Computed values

A surface Hf atom (bonded to 5 O and H; 0.9 Å below the adsorbate-free surface's top heavy atom) beside intact adsorbed GeH4 on clean monoclinic HfO₂(001) slab (coverage = 0.95/nm2) was studied in r²SCAN+rVV10 (remark: the surface is metastable, as it has a lower form; at best metastable, as a reacted form is lower), where its shortest Hf–O bond equals 1.97 Å, its length of the longest hafnium–oxygen bond equals 2.26 Å and its bond length d(Hf-H) equals 2.26 Å.